Computed values

Compound  Space group  System  Theory  Remark  Result
NbWZr2S8  P3m1, #156  -  GFN1-xTB (tight binding)  doubtful: it relaxed to a cell whose proportions differ from the given one's by over 8%  average DOS within approximately ±0.4 eV of the Fermi level 0.509 states/eV per atom
PtNi5Al6  Cmmm, #65  -  PBEsol  -  average DOS within approximately ±0.4 eV of the Fermi level 0.429 states/eV per atom
Hf2IrPdSi2  P21/c  -  HSE06  -  average DOS within approximately ±0.4 eV of the Fermi level 0.321 states/eV per atom
Sc3Co2Ga  P4/mmm, #123  ferromagnetic (110) planes stacked antiferromagnetically  BEEF-vdW  -  average DOS within approximately ±0.4 eV of the Fermi level 0.647 states/eV per atom; maximum local spin moment 0.000 μ_B; total energy with respect to the ferromagnetically initialised solution 27.37 meV per Co atom
Zr4Ta4TeSe3  I4mm  -  r²SCAN+rVV10+SOC  -  average DOS within approximately ±0.4 eV of the Fermi level 0.577 states/eV per atom
SrGaP2O8  C2/m, #12  -  PBEsol  -  average DOS within approximately ±0.4 eV of the Fermi level 0.632 states/eV per atom
Ti3Co2Ni  C2/c  -0.75% uniaxial strain along [001]  r²SCAN  -  average DOS within approximately ±0.4 eV of the Fermi level 0.611 states/eV per atom; energy difference ΔE with respect to the unstrained lattice 0.610 meV per atom; uniaxial stress (+ tensile, − compressive) -1.677 GPa
Y6As2SbBi3  C2/m, #12  at 1 GPa  r²SCAN  -  average DOS within approximately ±0.4 eV of the Fermi level 0.127 states/eV per atom
AgCu2GaS4  Pmn21, #31  -3% uniaxial deformation along [001]  r²SCAN  -  average DOS within approximately ±0.4 eV of the Fermi level 0.678 states/eV per atom; energy difference ΔE with respect to the unstrained lattice 5.401 meV per atom; uniaxial stress (+ tensile, − compressive) -2.934 GPa
Ti3Ru4Ni2Al3  P3m1, #156  -  HSE06  -  average DOS within approximately ±0.4 eV of the Fermi level 0.387 states/eV per atom
VSn4S6Se4  P3m1, #156  -  LDA  -  average DOS within approximately ±0.4 eV of the Fermi level 0.279 states/eV per atom; spin polarisation in the vicinity of the Fermi level 61.07 %; maximum local spin moment 1.500 μ_B
TiCr2AlC2  P63/mmc  -  PBEsol+SOC  -  average DOS within approximately ±0.4 eV of the Fermi level 0.696 states/eV per atom; maximum local spin moment 0.995 μ_B; largest orbital moment magnitude on any atom 0.005 μ_B
Mg3Hg3Se5Te  C2/m  -  BLYP  -  average DOS within approximately ±0.4 eV of the Fermi level 0.226 states/eV per atom
AsS2  Pa-3  -  rev-vdW-DF2  -  average DOS within approximately ±0.4 eV of the Fermi level 0.706 states/eV per atom; total energy with respect to the C2/m structure 259.7 meV per atom
Nb5In11  P4mm, #99  -  r²SCAN  -  average DOS within approximately ±0.4 eV of the Fermi level 0.474 states/eV per atom
W6Os7  R-3m, #166  cell parameters taken from W6Fe7  r²SCAN  -  average DOS within approximately ±0.4 eV of the Fermi level 0.655 states/eV per atom
Zr2CoSi3  P63/mmc, #194  -  vdW-DF3-opt1  -  average DOS within approximately ±0.4 eV of the Fermi level 0.506 states/eV per atom
Y6PbGe3Si4  P1, #1  -  PBEsol  -  average DOS within approximately ±0.4 eV of the Fermi level 0.435 states/eV per atom
Mo3Co4Ni5  P4/mmm  -  LDA  -  average DOS within approximately ±0.4 eV of the Fermi level 1.288 states/eV per atom
Ta2NiSi3  Fmmm, #69  -  r²SCAN  -  average DOS within approximately ±0.4 eV of the Fermi level 0.451 states/eV per atom
HfWN2  P-6, #174  -  rev-vdW-DF2  -  average DOS within approximately ±0.4 eV of the Fermi level 0.169 states/eV per atom
Cs2PbCrCl6  Fm-3m, #225  FM state  rMS-RPBEl  -  average DOS within approximately ±0.4 eV of the Fermi level 0.200 states/eV per atom; spin polarisation in the vicinity of the Fermi level 100 %; maximum local spin moment 3.655 μ_B
IrRhNi4Al6  I4mm  -  HSEsol  -  average DOS within approximately ±0.4 eV of the Fermi level 0.290 states/eV per atom
PbCa2CuSi2O8  P-3m1, #164  -  r²SCAN  -  average DOS within approximately ±0.4 eV of the Fermi level 0.182 states/eV per atom; spin polarisation in the vicinity of the Fermi level -100 %; maximum local spin moment 0.733 μ_B